DFT results

GeSi$_{3}$ (No. 160), (11$\bar{2}$0) slab, H-capped slab of thickness 5.8 Å by PBEsol -> slab thickness between the outermost non-H nuclei 3.893 angstrom, smallest separation between two non-hydrogen atoms 2.343 angstrom
SnGe (tin germanide) (No. 166), (11$\bar{2}$0) slab, H-capped slab of thickness 8.6 Å by PBEsol -> slab thickness between the outermost non-H nuclei 6.788 angstrom, smallest separation between two non-hydrogen atoms 2.476 angstrom
SnGeSi (No. 156), (11$\bar{2}$0) slab, H-capped slab of thickness 8.3 Å by r2SCAN -> slab thickness between the outermost non-H nuclei 6.449 angstrom, smallest separation between two non-hydrogen atoms 2.389 angstrom
zinc blende SiGe, (110) slab, H-capped slab of thickness 7.9 Å by PBEsol -> slab thickness between the outermost non-H nuclei 5.822 angstrom, smallest separation between two non-hydrogen atoms 2.382 angstrom
Ge-III, (001) slab, H-capped slab of thickness 7.2 Å by PBE -> slab thickness between the outermost non-H nuclei 5.692 angstrom, smallest separation between two non-hydrogen atoms 2.443 angstrom
hexagonal diamond Sn (P63/mmc), (0001) surface, 11.3 Å film, hydrogen-capped by PBEsol -> slab thickness between the outermost non-H nuclei 8.396 angstrom, smallest separation between two non-hydrogen atoms 2.809 angstrom
SnSi2Ge3 (P3m1), (11-20) surface, 4.1 Å film, hydrogen-capped by PBEsol -> slab thickness between the outermost non-H nuclei 2.185 angstrom, smallest separation between two non-hydrogen atoms 2.387 angstrom
Si$_{2}$GeSn (No. 156), (11$\bar{2}$0) slab, H-capped slab of thickness 4.1 Å by PBEsol -> slab thickness between the outermost non-H nuclei 2.129 angstrom, smallest separation between two non-hydrogen atoms 2.378 angstrom
3C-SiC, (110) slab, H-capped slab of thickness 7.7 Å by r2SCAN -> slab thickness between the outermost non-H nuclei 6.145 angstrom, smallest separation between two non-hydrogen atoms 1.868 angstrom
SnSiGe$_{2}$ (No. 160), (11$\bar{2}$0) slab, H-capped slab of thickness 4.2 Å by PBE -> slab thickness between the outermost non-H nuclei 2.172 angstrom, smallest separation between two non-hydrogen atoms 2.412 angstrom
open-framework Si (Si24), (001) slab, H-capped slab of thickness 19.0 Å by PBEsol -> slab thickness between the outermost non-H nuclei 16.58 angstrom, smallest separation between two non-hydrogen atoms 2.333 angstrom
SnSi$_{3}$ (tin silicide) (No. 156), (11$\bar{2}$0) slab, H-capped slab of thickness 10.1 Å by PBE -> slab thickness between the outermost non-H nuclei 8.441 angstrom, smallest separation between two non-hydrogen atoms 2.373 angstrom
Ge3Sn (P-3m1), (10-10) surface, 3.6 Å film, hydrogen-capped by PBEsol -> slab thickness between the outermost non-H nuclei 2.292 angstrom, smallest separation between two non-hydrogen atoms 2.430 angstrom
GeSi5 (Imm2), (100) surface, 7.8 Å film, hydrogen-capped by PBEsol -> slab thickness between the outermost non-H nuclei 5.810 angstrom, smallest separation between two non-hydrogen atoms 2.343 angstrom
Si$_{3}$Ge$_{2}$Sn (No. 44), (100) slab, H-capped slab of thickness 4.0 Å by PBEsol -> slab thickness between the outermost non-H nuclei 2.133 angstrom, smallest separation between two non-hydrogen atoms 2.373 angstrom
Si$_{5}$C (No. 119), (100) slab, H-capped slab of thickness 7.1 Å by PBEsol -> slab thickness between the outermost non-H nuclei 5.618 angstrom, smallest separation between two non-hydrogen atoms 1.904 angstrom
SnSi (tin silicide) (No. 51), (100) slab, H-capped slab of thickness 6.4 Å by PBEsol -> slab thickness between the outermost non-H nuclei 4.412 angstrom, smallest separation between two non-hydrogen atoms 2.351 angstrom
Sn$_{2}$SiGe$_{3}$ (No. 8), (010) slab, H-capped slab of thickness 4.3 Å by PBE -> slab thickness between the outermost non-H nuclei 2.522 angstrom, smallest separation between two non-hydrogen atoms 2.413 angstrom
GeSi$_{2}$ (No. 156), (11$\bar{2}$0) slab, H-capped slab of thickness 3.9 Å by r2SCAN -> slab thickness between the outermost non-H nuclei 1.940 angstrom, smallest separation between two non-hydrogen atoms 2.339 angstrom
SnSi5 (Imm2), (010) surface, 11.9 Å film, hydrogen-capped by r2SCAN -> slab thickness between the outermost non-H nuclei 10.14 angstrom, smallest separation between two non-hydrogen atoms 2.344 angstrom
bct C (No. 139), (101) slab, H-capped slab of thickness 8.6 Å by LDA -> slab thickness between the outermost non-H nuclei 7.202 angstrom, smallest separation between two non-hydrogen atoms 1.497 angstrom
Ge$_{2}$Si$_{3}$ (No. 12), (001) slab, H-capped slab of thickness 10.6 Å by PBEsol -> slab thickness between the outermost non-H nuclei 9.858 angstrom, smallest separation between two non-hydrogen atoms 2.348 angstrom
Ge$_{2}$Sn (No. 164), (11$\bar{2}$0) slab, H-capped slab of thickness 8.4 Å by PBEsol -> slab thickness between the outermost non-H nuclei 6.434 angstrom, smallest separation between two non-hydrogen atoms 2.443 angstrom
Ge$_{5}$C (No. 119), (100) slab, H-capped slab of thickness 7.5 Å by PBEsol -> slab thickness between the outermost non-H nuclei 5.812 angstrom, smallest separation between two non-hydrogen atoms 1.989 angstrom
Ge$_{3}$Si (No. 186), (10$\bar{1}$0) slab, H-capped slab of thickness 10.2 Å by LDA -> slab thickness between the outermost non-H nuclei 9.043 angstrom, smallest separation between two non-hydrogen atoms 2.370 angstrom
SnGe$_{5}$ (tin germanide) (No. 156), (11$\bar{2}$0) slab, H-capped slab of thickness 6.3 Å by PBE -> slab thickness between the outermost non-H nuclei 4.356 angstrom, smallest separation between two non-hydrogen atoms 2.475 angstrom